Calculated properties

CoC4N2H4Cl2 (Cmmm)
functional: HISS
calculated energy gap: 2.64 eV

Heusler GaCo2Fe
functional: PBEsol+SOC
total magnetic moment per atom: 1.25 μB per atom
experimental value: saturation moment per atom = 1.3 μB (low temperature compared to Tc, SQUID magnetometry)

Lu2CN2O2 (#194)
functional: PBEsol
CBM effective mass: 0.62 m_e

PdIr4Nb5 (#123), +2% uniaxial strain along [001]
functional: PBEsol
calculated energy gap: 0.00 eV

NiRh6V5 (#71)
functional: PBEsol
average DOS within approximately ±0.4 eV of the Fermi level: 0.984 states/eV per atom

SnHf3O2 (#12)
functional: SevenNet-0 (machine-learned potential)
remark: without LO-TO splitting
highest optical phonon frequency at Γ: 529 cm⁻¹

GaCo2Ir2Cr2Si (#115)
functional: r2SCAN
average DOS within approximately ±0.2 eV of the Fermi level: 0.419 states/eV per atom
spin polarization near the Fermi level: 93.25 %
Hill shear modulus: 89.48 GPa
Young's modulus (Voigt–Reuss–Hill average): 238.0 GPa
second-order elastic constant C11: 396.2 GPa
second-order elastic constant C12: 106.5 GPa

Fe4RuTi5 (#123), +2.4% uniaxial strain along [110]
functional: SCAN
average DOS within approximately ±0.2 eV of the Fermi level: 0.191 states/eV per atom